1. second transition state in the aqueous cleavage of the Si-N bond of Si(NH2)3-N(SiH3)2 (a cluster model of silicon nitride) by NH2OH (by its O), 3 further explicit waters, etchant at 1 mol/L, associative path; at this point: H transfer: ωB97M-V/SMD//B3LYP-D4 Wiberg bond index of the Si–N bond to the leaving group 0.66, intrinsic atomic orbital partial charge on the central silicon atom 1.71 e, IAO partial charge of the leaving nitrogen atom -1.33 e